Relaxed structures from a DFT study of interstitial Ag at the Cd core of the Frank partial of interstitial type in CdTe (F-43m)

They can include metastable forms and reference structures, such as a clean host or a free molecule. Learned potentials proposed many of the starting structures, and made any amorphous part.

The defect in the dipole's cell (AgCd312Te312, charge +1), relaxed in r2SCAN:
625
Lattice="24.1519 -24.6526 0.0031 23.9229 24.6526 -0.1369 0 0 18.5481" pbc="T T T"
Cd 41.665 2.272 -0.113
Te 33.528 3.296 -0.079
Cd 28.028 4.233 -0.051
Cd 35.797 5.043 -0.112
Te 28.043 7.088 -0.079
Cd 22.591 8.01 -0.065
Cd 38.496 9.282 -0.13
Te 22.679 10.861 -0.084
Te 30.764 10.985 -0.115
Cd 25.371 11.79 -0.099
Cd 17.415 12.19 -0.062
Te 17.389 15.022 -0.087
Cd 28.082 15.626 -0.124
Cd 27.931 -18.434 -0.025
Te 27.93 -15.617 -0.02
Cd 30.62 -14.765 -0.015
Te 14.688 -12.535 0.018
Te 30.631 -11.947 -0.019
Te 22.635 -11.829 -0.02
Cd 33.401 -11.352 -0.019
Cd 17.255 -11.259 -0.003
Cd 25.305 -10.854 -0.023
Te 9.506 -9.479 0.002
Te 33.359 -8.496 -0.023
Te 17.36 -8.414 -0.001
Cd 12.055 -8.16 0.027
Te 25.339 -8.013 -0.023
Cd 36.136 -7.961 -0.017
Cd 19.937 -7.166 -0.015
Cd 28.042 -7.115 -0.024
Cd 6.77 -5.107 0.016
Te 36.086 -5.077 0.016
Te 19.966 -4.305 -0.013
Te 28.1 -4.263 -0.022
Cd 30.837 -3.44 -0.021
Cd 22.64 -3.309 -0.02
Te 6.721 -2.288 0.003
Te 22.62 -0.452 -0.025
Te 30.861 -0.55 0.01
Cd 17.059 0.313 -0.02
Cd 33.584 0.322 -0.027
Cd 25.338 0.458 -0.021
Te 17.021 3.327 0.032
Te 25.311 3.31 -0.041
Cd 19.748 4.254 -0.022
Te 19.868 7.137 -0.049
Te 11.859 8.558 0.035
Cd 14.698 8.774 -0.017
Te 14.638 11.645 -0.033
Te 12.227 -5.336 0.055
Cd 11.827 5.799 0.305
Cd 37.721 1.988 1.066
Cd 40.511 -1.334 1.995
Te 8.084 1.554 2.013
Te 43.113 -2.337 2.123
Cd 13.675 -1.035 2.101
Cd 45.521 2.392 2.124
Cd 34.537 8.705 2.128
Te 40.238 -5.797 2.2
Cd 42.995 -5.148 2.179
Te 16.008 -4.681 2.244
Cd 8.066 -1.243 2.23
Te 40.332 1.444 2.206
Cd 5.383 2.392 2.183
Te 12.866 4.111 2.244
Cd 32.123 4.304 2.203
Te 37.347 4.571 2.233
Cd 40.019 5.74 2.192
Te 32.098 7.194 2.21
Cd 26.664 8.019 2.238
Te 26.731 10.866 2.22
Te 34.685 11.543 2.184
Cd 21.376 11.861 2.236
Cd 29.394 11.892 2.205
Te 21.416 14.698 2.209
Te 29.46 14.744 2.193
Cd 24.107 15.597 2.201
Cd 16.089 16.032 2.231
Cd 32.043 15.963 2.191
Te 24.112 18.43 2.175
Cd 26.765 19.411 2.18
Cd 24.136 23.221 2.152
Te 24.224 -23.261 2.273
Te 21.391 -19.449 2.3
Cd 24.018 -18.425 2.295
Te 16.004 -16.095 2.322
Te 31.928 -15.749 2.292
Te 23.963 -15.601 2.298
Cd 18.604 -14.911 2.305
Cd 26.622 -14.636 2.293
Te 34.69 -12.35 2.325
Te 18.654 -12.079 2.312
Te 26.633 -11.807 2.298
Cd 13.29 -11.745 2.333
Cd 21.267 -10.932 2.299
Cd 29.334 -10.939 2.297
Te 37.432 -9.048 2.297
Te 21.312 -8.084 2.3
Te 29.362 -8.102 2.297
Cd 15.946 -7.537 2.285
Cd 32.113 -7.377 2.292
Cd 23.981 -7.085 2.298
Te 8.228 -5.861 2.31
Te 32.134 -4.504 2.3
Te 24.029 -4.235 2.294
Cd 34.912 -3.854 2.344
Cd 18.562 -3.397 2.306
Cd 26.733 -3.32 2.297
Te 2.849 -2.406 2.319
Te 18.509 -0.511 2.305
Te 26.749 -0.464 2.297
Cd 29.466 0.437 2.314
Cd 21.21 0.472 2.29
Te 21.17 3.333 2.295
Te 29.442 3.302 2.271
Cd 23.906 4.225 2.282
Cd 15.652 4.591 2.274
Te 5.055 5.205 2.274
Cd 7.701 6.095 2.282
Te 23.963 7.076 2.256
Te 15.843 7.51 2.289
Cd 18.595 8.219 2.27
Te 18.646 11.078 2.256
Cd 13.345 12.736 2.287
Te 13.429 -8.91 2.364
Cd 10.804 -4.6 2.369
Te 34.908 -0.903 2.36
Cd 10.541 9.477 2.385
Te 10.88 -1.762 2.463
Ag 36.194 2.423 3.801
Cd 37.101 -0.135 4.119
Te 39.115 -2.046 4.375
Cd 44.401 -1.425 4.447
Cd 25.519 -22.242 4.55
Cd 38.887 -4.857 4.511
Te 4.015 1.439 4.484
Te 44.324 1.383 4.46
Cd 41.687 2.273 4.525
Cd 8.978 2.361 4.542
Te 41.401 5.064 4.528
Cd 11.785 5.474 4.452
Te 35.937 8.028 4.493
Cd 30.712 8.116 4.532
Cd 38.524 9.304 4.505
Te 30.766 10.983 4.525
Cd 25.376 11.797 4.539
Cd 33.293 12.334 4.508
Te 25.433 14.64 4.518
Te 17.374 14.998 4.548
Cd 28.095 15.638 4.511
Cd 20.122 15.694 4.525
Te 20.135 18.516 4.49
Te 28.113 18.478 4.489
Cd 22.82 19.405 4.496
Te 22.872 22.235 4.468
Te 25.306 -19.418 4.604
Cd 20.097 -18.521 4.628
Cd 27.944 -18.443 4.597
Te 20.006 -15.713 4.625
Te 27.926 -15.623 4.605
Cd 30.611 -14.766 4.592
Cd 22.64 -14.655 4.618
Te 14.7 -12.519 4.643
Te 30.63 -11.946 4.614
Te 22.634 -11.825 4.622
Cd 33.391 -11.315 4.64
Cd 17.259 -11.226 4.618
Cd 25.305 -10.853 4.618
Te 33.36 -8.47 4.621
Te 17.344 -8.383 4.604
Te 25.341 -8.012 4.618
Cd 36.142 -7.962 4.622
Cd 19.936 -7.176 4.618
Cd 28.043 -7.116 4.619
Cd 6.801 -5.074 4.606
Te 19.976 -4.315 4.606
Te 28.098 -4.264 4.62
Cd 14.694 -3.933 4.636
Cd 30.837 -3.452 4.621
Cd 22.647 -3.308 4.609
Te 6.842 -2.245 4.573
Cd 4.158 -1.38 4.607
Te 30.83 -0.556 4.649
Te 22.632 -0.451 4.601
Cd 33.54 0.294 4.618
Cd 17.107 0.411 4.631
Cd 25.348 0.46 4.614
Te 25.323 3.313 4.6
Te 33.539 3.333 4.552
Te 16.975 3.367 4.593
Cd 28.037 4.24 4.588
Cd 19.729 4.254 4.604
Te 8.978 5.166 4.606
Te 19.867 7.137 4.591
Te 28.045 7.092 4.559
Cd 22.592 8.01 4.576
Te 11.844 8.319 4.637
Cd 14.65 8.74 4.592
Te 22.684 10.862 4.553
Te 14.602 11.607 4.606
Cd 17.381 12.162 4.57
Te 9.506 -9.481 4.651
Cd 12.031 -8.114 4.683
Te 36.078 -5.071 4.658
Te 14.59 -1.075 4.689
Cd 35.854 5.248 4.678
Te 12.141 -5.281 4.757
Te 11.721 1.763 4.944
Cd 11.553 -1.096 5.089
Cd 37.87 1.913 5.914
Cd 40.523 -1.452 6.747
Te 40.235 -5.799 6.826
Cd 42.999 -5.179 6.818
Te 43.144 -2.369 6.775
Te 7.681 1.396 6.805
Cd 45.582 2.386 6.769
Cd 39.96 5.795 6.827
Cd 34.535 8.726 6.85
Te 34.68 11.556 6.838
Cd 29.394 11.892 6.845
Te 21.416 14.696 6.844
Te 29.453 14.743 6.833
Cd 24.109 15.597 6.835
Cd 32.029 15.973 6.828
Te 24.128 18.431 6.81
Cd 26.785 19.415 6.805
Cd 24.161 23.237 6.767
Te 24.296 -23.243 6.895
Te 21.407 -19.456 6.94
Te 29.21 -19.401 6.928
Cd 24.029 -18.426 6.923
Te 31.911 -15.709 6.923
Te 23.973 -15.602 6.932
Cd 18.615 -14.885 6.942
Cd 26.635 -14.643 6.929
Te 34.695 -12.395 6.935
Te 18.647 -12.054 6.942
Te 26.638 -11.812 6.934
Cd 21.266 -10.923 6.941
Cd 29.338 -10.942 6.934
Te 37.428 -9.054 6.936
Te 21.308 -8.076 6.939
Te 29.371 -8.102 6.935
Cd 32.119 -7.358 6.943
Cd 23.978 -7.078 6.935
Te 16.094 -4.749 6.938
Te 32.153 -4.486 6.942
Te 24.022 -4.228 6.934
Cd 18.609 -3.381 6.925
Cd 26.728 -3.316 6.938
Te 2.877 -2.398 6.909
Te 18.552 -0.503 6.927
Te 26.745 -0.46 6.941
Cd 21.239 0.478 6.92
Te 40.426 1.35 6.857
Cd 5.076 2.442 6.883
Te 21.163 3.34 6.922
Te 29.459 3.301 6.904
Cd 23.899 4.228 6.914
Te 37.407 4.513 6.907
Cd 7.718 6.151 6.913
Te 23.967 7.078 6.893
Te 32.106 7.188 6.852
Te 15.817 7.496 6.925
Cd 26.667 8.02 6.879
Cd 18.589 8.215 6.907
Cd 10.543 9.413 6.927
Te 26.731 10.867 6.858
Te 18.639 11.072 6.888
Cd 21.372 11.857 6.869
Cd 13.341 12.733 6.928
Cd 16.085 16.03 6.863
Te 16.011 -16.052 6.968
Cd 13.298 -11.762 6.965
Te 13.442 -8.931 6.979
Cd 15.976 -7.599 6.952
Te 8.168 -5.851 6.956
Cd 34.933 -3.826 6.997
Cd 8.085 -1.416 6.96
Te 34.955 -0.872 6.959
Cd 29.466 0.434 6.975
Cd 32.14 4.301 6.968
Cd 15.912 4.543 6.983
Cd 10.697 -4.523 7.091
Te 12.984 4.724 7.108
Te 10.759 -1.754 7.607
Te 12.021 2.141 7.652
Te 14.542 -0.908 8.829
Cd 37.044 0.019 8.764
Cd 9.223 2.522 8.81
Te 39.02 -2.065 9.03
Cd 44.429 -1.423 9.095
Te 44.305 1.387 9.074
Te 41.401 5.087 9.136
Te 35.969 7.923 9.131
Te 20.148 18.521 9.135
Te 28.082 18.464 9.138
Cd 22.832 19.417 9.124
Te 22.904 22.246 9.091
Te 25.295 -19.408 9.249
Cd 27.932 -18.435 9.249
Cd 38.911 -4.865 9.16
Cd 14.668 -3.752 9.166
Te 3.943 1.424 9.235
Cd 41.669 2.305 9.233
Te 25.319 3.313 9.231
Te 33.578 3.314 9.231
Cd 28.039 4.233 9.222
Te 9.058 5.261 9.223
Te 19.868 7.138 9.225
Te 28.047 7.088 9.196
Cd 22.591 8.011 9.21
Cd 30.716 8.112 9.179
Cd 38.495 9.299 9.155
Te 22.678 10.862 9.19
Te 30.766 10.982 9.162
Te 14.637 11.644 9.242
Cd 25.37 11.792 9.177
Cd 17.415 12.187 9.209
Cd 33.286 12.347 9.16
Te 25.422 14.633 9.157
Te 17.389 15.019 9.18
Cd 28.082 15.627 9.151
Cd 20.139 15.702 9.165
Cd 25.465 -22.23 9.256
Cd 20.101 -18.516 9.259
Te 20.011 -15.707 9.258
Te 27.93 -15.616 9.253
Cd 30.62 -14.765 9.259
Cd 22.646 -14.657 9.251
Te 14.688 -12.519 9.292
Te 30.631 -11.948 9.255
Te 22.639 -11.826 9.255
Cd 33.4 -11.353 9.255
Cd 17.258 -11.253 9.272
Cd 25.308 -10.85 9.251
Te 9.505 -9.473 9.283
Te 33.358 -8.497 9.253
Te 17.362 -8.409 9.273
Cd 12.055 -8.159 9.305
Te 25.343 -8.01 9.251
Cd 36.135 -7.965 9.261
Cd 19.939 -7.162 9.259
Cd 28.045 -7.111 9.251
Te 12.226 -5.334 9.33
Cd 6.77 -5.107 9.291
Te 36.085 -5.082 9.295
Te 19.968 -4.302 9.261
Te 28.106 -4.259 9.253
Cd 30.844 -3.437 9.259
Cd 22.642 -3.307 9.256
Te 6.721 -2.288 9.276
Cd 4.061 -1.395 9.262
Te 30.876 -0.544 9.28
Te 22.623 -0.449 9.251
Cd 17.059 0.314 9.254
Cd 33.594 0.344 9.25
Cd 25.341 0.46 9.26
Te 17.021 3.327 9.305
Cd 19.748 4.254 9.251
Cd 35.867 5.077 9.253
Te 11.859 8.557 9.309
Cd 14.697 8.773 9.257
Cd 11.826 5.799 9.579
Cd 37.748 1.996 10.409
Cd 40.51 -1.394 11.321
Te 8.085 1.554 11.286
Te 43.127 -2.352 11.4
Cd 13.674 -1.035 11.376
Cd 45.507 2.388 11.412
Cd 24.138 23.222 11.432
Te 40.247 -5.815 11.471
Cd 43.001 -5.161 11.455
Te 16.008 -4.68 11.518
Cd 8.066 -1.244 11.504
Te 40.351 1.394 11.508
Cd 5.384 2.392 11.457
Te 29.444 3.299 11.543
Te 12.865 4.11 11.518
Cd 32.134 4.286 11.533
Te 37.413 4.531 11.537
Cd 15.652 4.59 11.548
Te 5.054 5.204 11.549
Cd 39.976 5.783 11.457
Te 23.964 7.077 11.529
Te 32.109 7.184 11.49
Cd 26.666 8.016 11.515
Cd 18.594 8.218 11.544
Cd 34.557 8.695 11.45
Te 26.731 10.865 11.494
Te 18.645 11.077 11.529
Te 34.689 11.536 11.467
Cd 21.376 11.86 11.512
Cd 29.394 11.891 11.482
Te 21.415 14.697 11.488
Te 29.459 14.744 11.468
Cd 24.106 15.598 11.475
Cd 16.09 16.019 11.503
Cd 32.041 15.965 11.472
Te 24.11 18.431 11.451
Cd 26.763 19.411 11.455
Te 24.213 -23.261 11.55
Te 21.396 -19.45 11.58
Cd 24.021 -18.424 11.571
Te 16.017 -16.06 11.599
Te 31.926 -15.751 11.566
Te 23.965 -15.6 11.573
Cd 18.619 -14.897 11.583
Cd 26.623 -14.635 11.567
Te 34.688 -12.352 11.599
Te 18.66 -12.067 11.586
Te 26.635 -11.806 11.572
Cd 13.29 -11.746 11.615
Cd 21.273 -10.924 11.574
Cd 29.335 -10.936 11.572
Te 37.431 -9.052 11.574
Te 13.43 -8.91 11.641
Te 21.315 -8.078 11.574
Te 29.363 -8.1 11.571
Cd 15.947 -7.537 11.56
Cd 32.114 -7.373 11.568
Cd 23.985 -7.081 11.572
Te 8.227 -5.86 11.586
Cd 10.804 -4.601 11.646
Te 32.142 -4.501 11.576
Te 24.033 -4.231 11.568
Cd 34.923 -3.847 11.629
Cd 18.563 -3.396 11.581
Cd 26.738 -3.317 11.573
Te 2.85 -2.406 11.594
Te 34.897 -0.899 11.609
Te 18.509 -0.51 11.579
Te 26.761 -0.462 11.571
Cd 29.485 0.435 11.599
Cd 21.21 0.472 11.565
Te 21.17 3.334 11.567
Cd 23.906 4.226 11.552
Cd 7.701 6.094 11.556
Te 15.842 7.509 11.563
Cd 13.343 12.734 11.562
Te 10.88 -1.763 11.738
Cd 10.54 9.475 11.659
Cd 37.075 0.007 13.26
Te 39.046 -2.058 13.636
Cd 44.398 -1.423 13.731
Te 44.292 1.386 13.739
Cd 11.785 5.473 13.726
Te 22.87 22.237 13.745
Cd 25.517 -22.243 13.823
Cd 38.914 -4.849 13.785
Te 6.841 -2.243 13.848
Te 4.013 1.439 13.757
Cd 8.98 2.361 13.815
Te 33.552 3.321 13.846
Te 41.397 5.071 13.777
Te 28.049 7.088 13.831
Te 35.965 7.92 13.762
Cd 22.591 8.009 13.85
Cd 30.72 8.111 13.808
Cd 38.494 9.283 13.778
Te 22.683 10.861 13.829
Te 30.767 10.981 13.799
Cd 25.375 11.796 13.813
Cd 17.382 12.158 13.845
Cd 33.296 12.329 13.789
Te 25.431 14.639 13.792
Te 17.374 14.993 13.824
Cd 28.092 15.639 13.785
Cd 20.12 15.695 13.804
Te 20.134 18.516 13.774
Te 28.112 18.478 13.764
Cd 22.818 19.407 13.772
Te 25.306 -19.418 13.881
Cd 20.088 -18.522 13.904
Cd 27.944 -18.444 13.872
Te 20.012 -15.713 13.902
Te 27.925 -15.623 13.879
Cd 30.61 -14.767 13.866
Cd 22.643 -14.654 13.893
Te 14.699 -12.533 13.919
Te 30.629 -11.947 13.888
Te 22.636 -11.823 13.896
Cd 33.39 -11.316 13.914
Cd 17.253 -11.232 13.893
Cd 25.307 -10.85 13.893
Te 9.507 -9.485 13.928
Te 33.357 -8.472 13.895
Te 17.343 -8.386 13.878
Te 25.344 -8.01 13.892
Cd 36.139 -7.957 13.896
Cd 19.934 -7.177 13.892
Cd 28.046 -7.111 13.893
Cd 6.799 -5.072 13.881
Te 36.089 -5.074 13.934
Te 19.976 -4.316 13.88
Te 28.105 -4.259 13.894
Cd 14.694 -3.935 13.911
Cd 30.845 -3.437 13.894
Cd 22.647 -3.308 13.882
Cd 4.157 -1.379 13.883
Te 22.634 -0.452 13.874
Te 30.869 -0.546 13.922
Cd 17.107 0.41 13.905
Cd 33.587 0.359 13.891
Cd 25.351 0.457 13.885
Cd 41.645 2.274 13.86
Te 25.316 3.31 13.871
Te 16.974 3.366 13.867
Cd 28.032 4.233 13.859
Cd 19.729 4.254 13.877
Cd 35.849 5.072 13.868
Te 8.978 5.166 13.88
Te 19.866 7.137 13.865
Te 11.843 8.317 13.912
Cd 14.65 8.738 13.866
Te 14.601 11.605 13.88
Cd 12.031 -8.117 13.96
Te 12.141 -5.284 14.033
Te 14.59 -1.076 13.963
Te 11.722 1.763 14.219
Cd 11.553 -1.096 14.364
Cd 37.717 1.996 14.911
Cd 40.493 -1.381 15.947
Te 43.109 -2.348 16.045
Cd 45.576 2.38 16.033
Cd 24.16 23.237 16.043
Te 40.236 -5.811 16.106
Cd 42.989 -5.157 16.092
Te 7.682 1.396 16.079
Te 40.291 1.399 16.137
Cd 32.118 4.282 16.144
Cd 39.95 5.782 16.077
Te 32.105 7.181 16.127
Cd 26.668 8.016 16.148
Cd 34.558 8.685 16.082
Te 26.73 10.864 16.131
Te 34.69 11.524 16.105
Cd 21.372 11.858 16.145
Cd 29.392 11.892 16.114
Te 21.415 14.697 16.122
Te 29.452 14.743 16.105
Cd 24.108 15.597 16.109
Cd 16.084 16.023 16.139
Cd 32.027 15.974 16.1
Te 24.126 18.431 16.085
Cd 26.783 19.415 16.08
Te 24.294 -23.243 16.166
Te 21.403 -19.459 16.215
Te 29.21 -19.401 16.203
Cd 24.023 -18.427 16.197
Te 16.009 -16.061 16.234
Te 31.91 -15.71 16.197
Te 23.972 -15.603 16.208
Cd 18.608 -14.888 16.212
Cd 26.634 -14.644 16.204
Te 34.694 -12.396 16.209
Te 18.645 -12.057 16.215
Cd 13.297 -11.774 16.238
Te 26.637 -11.813 16.209
Cd 21.263 -10.925 16.214
Cd 29.337 -10.943 16.208
Te 37.426 -9.056 16.209
Te 21.307 -8.078 16.213
Te 29.369 -8.104 16.209
Cd 15.976 -7.603 16.226
Cd 32.116 -7.359 16.215
Cd 23.977 -7.08 16.208
Te 8.167 -5.851 16.229
Te 16.094 -4.753 16.212
Te 32.15 -4.488 16.215
Te 24.02 -4.23 16.207
Cd 18.608 -3.383 16.199
Cd 26.726 -3.319 16.209
Te 2.876 -2.398 16.184
Cd 8.086 -1.415 16.234
Te 34.924 -0.872 16.248
Te 18.551 -0.504 16.2
Te 26.748 -0.463 16.212
Cd 29.472 0.43 16.231
Cd 21.239 0.477 16.192
Cd 5.077 2.442 16.154
Te 21.161 3.338 16.195
Te 29.432 3.295 16.181
Cd 23.897 4.226 16.186
Te 37.401 4.498 16.151
Cd 7.718 6.15 16.188
Te 23.967 7.077 16.166
Te 15.818 7.496 16.199
Cd 18.589 8.215 16.182
Cd 10.543 9.411 16.201
Te 18.638 11.072 16.165
Cd 13.339 12.732 16.202
Te 13.443 -8.94 16.254
Cd 34.931 -3.824 16.263
Cd 15.912 4.543 16.258
Cd 10.696 -4.522 16.364
Te 12.985 4.724 16.383
Te 10.76 -1.754 16.882
Te 12.021 2.141 16.927
Cd 37.078 0.026 17.929
Te 14.543 -0.909 18.102
Cd 9.222 2.522 18.085
Te 39.037 -2.054 18.274
Te 44.312 1.385 18.346
Cd 38.912 -4.849 18.426
Cd 14.668 -3.753 18.439
Cd 44.42 -1.425 18.355
Te 41.391 5.069 18.393
Te 35.97 7.896 18.393
Cd 30.71 8.116 18.434
Cd 33.289 12.34 18.413
Te 25.422 14.632 18.43
Cd 20.137 15.713 18.439
Te 20.142 18.533 18.407
Te 28.082 18.463 18.411
Cd 22.829 19.416 18.398
Te 22.896 22.246 18.364
Cd 25.468 -22.229 18.523
Te 25.294 -19.407 18.522
Cd 20.085 -18.52 18.528
Te 20.003 -15.711 18.53
Cd 22.639 -14.661 18.525
Cd 4.061 -1.395 18.536
Te 3.945 1.424 18.507
Te 9.059 5.262 18.497
